ordered PtSe0.125S0.875 in P1 by B3PW91 → calculated E_g 1.49 eV
Zr2SSe3 in Pmn21 by r2SCAN+D3(BJ) → average volume per atom 25.2 Å³ per atom
Mn4RuTa in F-43m, silver atom occupying a ruthenium lattice site (Ag_Ru), 1 of 4 replaced by r2SCAN meta-GGA → lattice constant a 6.654 Å, mean dopant-site bond length (CN = 16) 2.799 Å, volume change per atom 0.943 %
ordered PtSe1.5Te0.5 in P1, neutral platinum vacancy (V_Pt) (next to 3 Se and 3 Te), 36-atom host supercell, chemical potentials taken from the elemental phases by r2SCAN+D3(BJ) → ΔE_f 2.57 eV
Cd4Hg2Se5Te in P3m1, gallium atom occupying a mercury lattice site (Ga_Hg) (site 2 of 2), 1 of 6 replaced by r2SCAN meta-GGA (remark: doubtful: the moment doesn't fit the electron count, so bands are partly filled on this k-mesh) → calculated E_LUMO − E_HOMO 0.000 eV
BaCaGe in Pnma, (100) surface, d_slab = 17.0 Å by HSE06 hybrid DFT (remark: doubtful: the gap is so narrow that the bands may be crossed or inverted) → calculated E_g 0.11 eV
RuSi2Ta2 in C2/m, silver atom occupying a ruthenium lattice site (Ag_Ru), 1 of 6 replaced by r2SCAN meta-GGA → substitution energy E_sub 3.35 eV
spinel MgO4V2, chromium atom occupying a magnesium lattice site (Cr_Mg), 1 of 4 replaced by HSE06 hybrid DFT (remark: not the ground state; doubtful: it includes the strain energy of another functional's geometry) → substitution energy E_sub 2.63 eV
AsAuS4 in P-1 by r2SCAN+D3(BJ) → lattice constant a 5.782 Å, lattice parameter b 7.132 Å, lattice parameter c 8.010 Å
Se2TeZn3 in I-4m2, sulfur atom occupying a selenium lattice site (S_Se), 1 of 10 replaced by HSE06 hybrid DFT (remark: doubtful: it includes the strain energy of another functional's geometry) → substitution energy E_sub -0.07 eV
Bi2O2S in Pnnm by MACE-MPA-0 (machine-learned potential) → average volume per atom 18.4 Å³ per atom
CaRhSb2 in P4/nmm, (100) surface, d_slab = 4.3 Å by HSE06 hybrid DFT (remark: doubtful) → DOS within ~0.2 eV of E_F 0.455 states/eV per atom
CaRhZn in C2/m, cadmium atom occupying a zinc lattice site (Cd_Zn), 1 of 12 replaced by vdW-DF3-opt1 (remark: doubtful: it includes the strain energy of another functional's geometry) → substitution energy E_sub 0.42 eV
Au4Mg3Y2 in P-3m1, (11-20) surface, d_slab = 9.5 Å by DFT (PBEsol) (remark: doubtful) → DOS within ~0.2 eV of E_F 0.621 states/eV per atom
BaSr2Zn in C2/m, cadmium atom occupying a zinc lattice site (Cd_Zn), 1 of 8 replaced by PET-OMat-S (machine-learned potential) → substitution energy E_sub -0.27 eV
Cr2TaW in Fm-3m, neutral chromium vacancy (V_Cr), 32-atom host supercell, chemical potentials taken from the elemental phases by r2SCAN+rVV10 → ΔE_f 2.67 eV
Mg2S4SeZn3 in Cm by RS-DDH → calculated widest gap in the density of states around E_F 3.675 eV, calculated E_LUMO − E_HOMO 3.675 eV
Hf3SSe2Te3 in R3, nanosheet, 1 layer thick by DFT-LDA (remark: doubtful: it includes the strain energy of another functional's geometry) → formation energy -1.06 eV/atom
perovskite FeO3Sr by r2SCAN meta-GGA → lattice constant a 3.828 Å, ρ_calc 5.667 g/cm3, average nearest-neighbor distance 2.073 Å, mean separation ⟨d⟩ between strontium and its 12 closest neighbors 2.707 Å; vs expt.: a = 3.87 Å (perovskite), density = 5.488 g/cm³ (perovskite, from unit-cell volume)
AlCoRhZn in F-43m, (110) surface, d_slab = 6.2 Å by HSE12s → calculated E_g 0.00 eV
Co5Ta in Cmmm by r2SCAN+rVV10 → average volume per atom 11.5 Å³ per atom
Al3As5In3Sb in P3m1, neutral aluminum vacancy (V_Al) (next to 1 As and 3 Sb), 36-atom host supercell, chemical potentials taken from the elemental phases by MS2 (remark: doubtful: it includes the strain energy of another functional's geometry) → ΔE_f 2.88 eV
MgSe4TeZn4 in Imm2 by DFT (PBEsol) → average volume per atom 24.2 Å³ per atom
In2S4Zn, nanosheet by DFT-LDA (remark: doubtful) → vacuum work function 6.70 eV
FOV in P41212, (001) surface, d_slab = 9.1 Å by HSE12 → calculated E_g 2.99 eV
Ru4Sn4Sr3 in I-42m, neutral strontium self-interstitial (Sr_i), 33-atom simulation cell by HSE06 hybrid DFT → DOS within ~0.4 eV of E_F 0.501 states/eV per atom
InNbTa in I4mm, gallium atom occupying an indium lattice site (Ga_In), 1 of 9 replaced by r2SCAN meta-GGA → lattice constant a 3.491 Å, lattice parameter c 9.347 Å, mean dopant-site bond length (CN = 10) 2.923 Å, volume change per atom -1.276 %
Br12Ca2HfTh in Pmm2, neutral bromine vacancy (V_Br) (site 8 of 8), 32-atom simulation cell by rVV10 → total magnetization of the cell 1 Bohr magnetons, largest on-site spin moment 0.205 Bohr magnetons
La2N2Ni in I4/mmm, oxygen atom occupying a nitrogen lattice site (O_N), 1 of 10 replaced by HSE06 hybrid DFT → substitution energy E_sub -3.46 eV
TaW5Mo2 in I4/mmm, neutral Mo vacancy, 32-atom cell, from the pure elements by r2SCAN+SOC → ΔE_f 4.31 eV
anti-K2NiF4-type Bi2Ca4O, nitrogen atom occupying an oxygen lattice site (N_O), 1 of 5 replaced by HSE06 hybrid DFT → calculated widest gap in the density of states around E_F 1.369 eV, calculated E_LUMO − E_HOMO 0.000 eV
2H-S2Ta, oxygen atom occupying a sulfur lattice site (O_S), 1 of 16 replaced by r2SCAN+D3(BJ) → substitution energy E_sub -1.68 eV